## rhombohedral Mg3Rh4Zn in #166
r²SCAN results
ρλ product along the least favorable axis: 9.76 ×10⁻¹⁶ Ω m²

## orthorhombic Zr3AuC in #63
r²SCAN results
ρλ product along the least favorable axis: 28.5 ×10⁻¹⁶ Ω m²

## monoclinic Y3Sc2S7 in #12
r²SCAN results
ρλ product along the least favorable axis: 463 ×10⁻¹⁶ Ω m²

## monoclinic La3Pd4Ga2 in #12
r²SCAN results
ρλ product along the least favorable axis: 28.5 ×10⁻¹⁶ Ω m²

## tetragonal LaCoIn2Te in #123
r2SCAN+rVV10 results
ρλ product along the least favorable axis: 53.3 ×10⁻¹⁶ Ω m²

## orthorhombic La2Zn5In in #63
r²SCAN results
ρλ product along the least favorable axis: 31.8 ×10⁻¹⁶ Ω m²

## tetragonal SrNb5O8 in #83
r²SCAN results
ρλ product along the least favorable axis: 45.2 ×10⁻¹⁶ Ω m²

## tetragonal La2Cu2Al in #127
r²SCAN results
ρλ product along the least favorable axis: 21.5 ×10⁻¹⁶ Ω m²

## trigonal Sr3Mn2RuO9 in #164
r2SCAN+U results
ρλ product along the least favorable axis: 50.7 ×10⁻¹⁶ Ω m²
degree of spin polarization of the current: 100 %

## tetragonal Rh6PdPt in #123
r²SCAN results
ρλ product along the least favorable axis: 4.46 ×10⁻¹⁶ Ω m²

## tetragonal Cu2Au5In in #139
r²SCAN results
ρλ product along the least favorable axis: 11.1 ×10⁻¹⁶ Ω m²

## Sc2MgCu2Au2Al in P-4m2
r²SCAN results
ρλ product along the least favorable axis: 12.1 ×10⁻¹⁶ Ω m²